formula	space group	system	functional	remark	result
the reaction NbBr5* → NbBr4* + Br* on Si-terminated NbSi2(10-12) precovered with 6.5 CH3 per nm²	-	1.53 nm² cell	harmonic transition-state theory on optB88-vdW//rev-vdW-DF2	the same calculation in rev-vdW-DF2 missed its lab check on clean surfaces' barriers; the barrier may be far too high, as the path may not begin at the reactant's lowest pose; the surface itself rearranges; the layer rearranges into a higher form than its reference, and a lower one may exist; may include a further rebuilding of the surface; any barrier to entering the layer is left out; only an estimate, as no saddle converged; may be too fast, as any rise to the separated fragments isn't counted	decadic logarithm of the reactive sticking coefficient at 300 °C in the absence of blocking by the layer -6.7
reaction Ni(CH2CHCH2)(Cp)* → Ni(Cp)* + CH2CHCH2* on Ni/Si-terminated NiSi(111) precovered with 7.8 Ni per nm²	-	1.16 nm² cell	r2SCAN+rVV10//rev-vdW-DF2	the same calculation in rev-vdW-DF2 missed its lab check on clean surfaces' barriers; the barrier may be far too high, as the top wasn't joined to the reactant; a lower path, on which other bonds change too, may exist; no saddle, as the path falls straight to the products	E$_a$,app along the proposed path (gas-phase reactant as reference) -3.79 eV
Ga-Zn-O in the amorphous phase (Ga:Zn at. ratio 1:2)	-	O atom (bonded to 4 Zn; 2.82 Å from the defect) at an O vacancy holding one H (charge +1; as H on metal; the missing O was bonded to 1 Ga and 3 Zn; nearest metals Ga at 1.8 Å, Zn at 2.0 Å, Zn at 2.3 Å, Zn at 3.1 Å and Ga at 3.4 Å)	HSE06 on r2SCAN geometries	such values missed their lab check; a learned potential made the glass; includes a lasting rearrangement of the glass	¹⁷O C_Q 1.37 MHz
Ru(0001), with a quarter layer of O in hcp hollows (2×2)	-	recoil ejection of Ru from the surface, kick along the outward normal to the Ru atom, which has 9 Ru-Ru bonds to the surface and lies 1.23 Å below the highest atom, 1.01 nm² cell at 0 K	r2SCAN molecular dynamics	not checked against measurements	estimated residual outward kinetic energy of Ru after escape, for a recoil energy of 8.108 eV 0.40 eV; estimated residual outward kinetic energy of Ru after escape, for a recoil energy of 10.72 eV 3.00 eV
HfZrO4	Pc	Si on Hf's site next to interstitial O, polar orthorhombic phase, Hf and Zr in alternate (001) planes, charge +1, spin 1/2, about C1 symmetry, nucleus: Zr with 7 O at 2.03 to 2.31 Å, 2.91 Å from the atom with the most spin	hybrid DFT (HSE06)	this charge is never the stable one	⁹¹Zr nuclear quadrupole coupling constant (NQCC) -45.5 MHz; quadrupole asymmetry parameter 0.34; local spin population from Voronoi analysis 0.001 electrons; PAW-sphere p spin population of the atom 0.001 electrons
GaN(0001) with three Cl for every four top Ga atoms	-	one impact of a neutral 25 eV Kr atom, incident along the normal, on a line that passes 1.42 Å from Cl 1.8 Å above the top and 0.16 Å from Ga 0.1 Å below the top, slab at 0 K	r2SCAN molecular dynamics	not checked against measurements; one trajectory, not a mean	outgoing kinetic energy of the scattered krypton projectile 3.71 eV; fraction of incident energy retained by the reflected Kr 14.9 %; off-normal exit angle of the reflected Kr projectile 9 degrees; scattering angle θ of reflected krypton (from the direction of incidence) 171 degrees
N diffusion in fcc Au (bulk)	-	-	RPBE	the same calculation in r2SCAN missed its lab check	diffusion activation energy Q, including any defect formation 0.66 eV
SiH2I2 adsorbed on Si-terminated NiSi2(111) precovered with 6.1 I per nm²	-	1.15 nm² cell	r2SCAN+rVV10//rev-vdW-DF2	the same calculation in rev-vdW-DF2 missed its lab check on clean surfaces	E$_{ads}$ (negative if bound) -0.64 eV; ΔE$_{ads}$ relative to the clean surface (positive = weaker adsorption) -0.09 eV
α-Al$_2$O$_3$	-	Y-Cl pair (Y$_{\mathrm{Al}}$–Cl$_{\mathrm{O}}$), charge +2, spin 1/2, about C1 symmetry, nucleus: O with 3 Al at 1.86 to 1.94 Å and 1 Y at 2.09 Å, 2.2 Å from the atom with the most spin	hybrid DFT (HSE06)	-	¹⁷O A$_{iso}$ -52.1 MHz; A$_{dip}$(¹⁷O) (A∥ = A$_{iso}$ + 2A_dip) -31.5 MHz; electric quadrupole interaction constant eQV_zz/h of O-17 -2.82 MHz; quadrupole asymmetry parameter 0.59; local spin population from Voronoi analysis 0.181 electrons; PAW-sphere s spin population of the atom 0.008 electrons
MgO	No. 225	vacancy-Ga pair (V$_{\mathrm{Mg}}$–Ga$_{\mathrm{Mg}}$), charge +1, spin 1, about C2v symmetry, nucleus: O with 6 Mg at 2.08 to 2.15 Å, 2.93 Å from the atom with the most spin, mean of 4 alike	r2SCAN on HSE06 geometries	in a test radical the isotropic part was over 25% off the all-electron value	¹⁷O A$_{iso}$ -2.11 MHz; A$_{dip}$(¹⁷O) (A∥ = A$_{iso}$ + 2A_dip) -3.25 MHz
Be	P63/mmc	in tension along [2-1-10], other stresses relaxed	DFT (r2SCAN)	-	volume change at 1% tensile strain 0.9 %; volume change at 2.5% tensile strain 2.1 %; volume change at 5% tensile strain 4.1 %; volume change at 7.5% tensile strain 5.8 %; volume change at 10% tensile strain 7.1 %; volume change at 12.5% tensile strain 7.8 %
solute Ca at a Σ = 3 (110) twist boundary in BCC Mo	-	one solute atom per 0.84 nm²	RPBE	only its sign in r2SCAN was checked against measurements	Rice-Wang change in work of separation per solute atom, solute left in its as-cleaved position (negative if embrittling) -3.14 eV
alpha-quartz SiO2	P3221	Ga on Si's site next to S on O's site, charge 0, spin 1/2, about C1 symmetry	r2SCAN on HSE06 geometries	-	total net spin on gallium atoms -0.01 electrons; total net spin on oxygen atoms 0.20 electrons; total net spin on sulfur atoms 0.80 electrons; total net spin on silicon atoms 0.00 electrons
amorphous In-Ga-Zn oxide (In:Ga:Zn = 1:3:2)	-	Ga atom (bonded to 4 O; 3.54 Å from the defect) at an O vacancy (charge +2; the missing O was bonded to 1 In, 1 Ga and 2 Zn; nearest metals Ga at 2.0 Å, Zn at 2.1 Å, Zn at 2.5 Å, In at 2.7 Å and Ga at 3.5 Å)	DFT (r2SCAN)	such values missed their lab check; a learned potential made the glass; includes a lasting rearrangement of the glass	gallium-71 quadrupolar coupling C_Q -16.4 MHz; η (EFG) 0.56
zinc-blende-type Al$_{0.67}$Sc$_{0.33}$N alloyed with Mg and Si at cation fractions of 2.08% and 2.08%, respectively	-	stress-free, one quasi-random Al30Sc16SiMgN48 cell	HSE06 on r2SCAN+rVV10 geometries	this method missed its lab check	calculated band gap E$_g$ (counting any defect levels) 3.8 eV
wurtzite AlN	-	Sr on the Al site, net spin 1 μB at charge 0 and 0 μB at charge -1	DFT (r2SCAN)	such energies were too low in their lab check	vertical transition energy for radiative electron capture, initial charge state 0 3.33 eV; vertical absorption energy for exciting an electron from the defect at charge -1 to the conduction band 4.52 eV; E$_{em}$ for hole capture at q = -1 (vertical, if radiative) 0.39 eV; E$_{abs}$ for hole photoemission to the valence band from q = 0 (vertical) 1.58 eV
N on O's site in amorphous Ga-Zn oxide (Ga:Zn = 1:1)	-	at an O site originally bonded to Ga at 1.85 Å, Ga at 1.86 Å, Ga at 1.87 Å	HISS	a learned potential made the glass; not checked against measurements, and a related check on crystals missed; a single hole may be bound too weakly; one site in one model	correlation energy U 0.54 eV
surface reaction N$_2$H$_4$(ads) → 2 NH$_2$(ads) on Ir(111) with CH$_2$CHCH$_2$ preadsorbed at a coverage of 2.9 nm⁻²	-	1.03 nm² cell	harmonic transition-state theory on optB88-vdW//rev-vdW-DF2	the same calculation in rev-vdW-DF2 missed its lab check on clean surfaces' barriers; the layer rearranges into a higher form than its reference, and a lower one may exist	lg(k$_{fwd}$/s⁻¹) at 200 °C 10.4; lg(k$_{fwd}$/s⁻¹) at 300 °C 10.7; lg(k$_{fwd}$/s⁻¹) at 400 °C 10.9; log10(k$_{rev}$/s⁻¹) at 300 °C, per site at unit coverages 0.0
diamond-cubic Ge	-	H-Al pair (H$_{\mathrm{i}}$–Al$_{\mathrm{Ge}}$), in its lowest form at each charge	hybrid DFT (HSE06)	-	relaxation volume of the defect with charge 0 12.3 Å³; minimum dE_f/dε over defect orientations for biaxial tensile strain in the (001) plane, charge state 0 -74 meV/%; upper bound over defect orientations of the formation energy change per unit tensile biaxial strain in the (001) plane, defect charge 0 -70 meV/%; strain derivative of the defect formation energy for uniaxial stress along [110] (tensile strain positive), charge state 0, minimum over defect orientations -44 meV/%; strain derivative of the defect formation energy for uniaxial stress along [110] (tensile strain positive), charge state 0, maximum over defect orientations -28 meV/%
TiSi$_2$	No. 70	vacancy-H pair (V$_{\mathrm{Ti}}$–H$_{\mathrm{i}}$), with a the shortest axis and c the longest	DFT (r2SCAN)	not checked against measurements	ΔE$_f$ relative to the most stable H site (Ti-rich limit set by E$_f$ = 0 for a native defect) 3.85 eV; ΔE$_f$ relative to the most stable H site (Si-rich limit set by E$_f$ = 0 for a native defect) 0.19 eV; formation energy above that of the most favorable H site, for chemical potentials at the middle of their allowed range 2.02 eV
amorphous In-Ga-Zn oxide (In:Ga:Zn = 1:1:2)	-	O atom (bonded to 1 In, 1 Ga and 1 Zn; 2.88 Å from the defect) at an O vacancy (charge 0; the missing O was bonded to 1 Ga and 2 Zn; nearest metals Zn at 1.6 Å, Ga at 1.6 Å, Zn at 2.1 Å, Zn at 3.3 Å and Ga at 3.3 Å)	DFT (r2SCAN)	not checked against measurements; a learned potential made the glass; includes a lasting rearrangement of the glass; with the core hole its sign may differ	O 1s BE shift (initial state only) vs. mean O BE of the defect-free film -0.30 eV; initial-state chemical shift of the O 1s XPS binding energy from the same atom's defect-free value -0.08 eV
Zn substituting for Cu at the Σ5 (310)[001] symmetric tilt grain boundary in fcc Cu	-	one Zn atom per 0.20 nm² of boundary, pulled along its normal at 0 K with the lateral lattice held, 40-site bicrystal 3.6 Å across at its narrowest with boundaries 12 Å apart	DFT (PBEsol)	not checked against measurements; too small to tell from the scatter between runs	change in peak tensile stress relative to the pristine grain boundary 0.1 %
β-Ga$_2$O$_3$	No. 12	Zn-Al pair (Zn$_{\mathrm{Ga}}$–Al$_{\mathrm{Ga}}$), charge +1, spin 1, on the Ga site with 4 O at a mean 1.84 Å and the Ga site with 6 O at a mean 2.00 Å, about C1 symmetry	r2SCAN on HSE06 geometries	-	total net spin on aluminum atoms -0.01 electrons; total net spin on gallium atoms -0.04 electrons; total net spin on oxygen atoms 2.03 electrons; total net spin on zinc atoms 0.02 electrons
single Ti atom adsorbed on Al(110)	-	-	RPBE	the same calculation in r2SCAN+rVV10 missed its lab check on barriers; the adatom is metastable, as it's lower once it enters or rearranges the surface	adatom migration barrier for hopping in the second most favorable direction 1.587 eV; activation energy for adatom exchange with a surface atom 0.129 eV